Crystal; System; Theory; Remark; Solution energy (taking up fluorite CeO2 and giving off monoclinic HfO2) [eV per Ce]; Absolute value of the change in the vacuum potential jump on dopant incorporation [eV]
a free-standing (101) film of 6 cation layers cut from tetragonal (P42/nmc) HfO2; indexed on a 3.6 × 3.6 × 5.2 Å cell, bare, doped with 1 Ce for Hf per 45 Å² cell, dopants in the middle layers; r²SCAN on r²SCAN+rVV10 geometries; not checked against measurements; 0.385; 0.01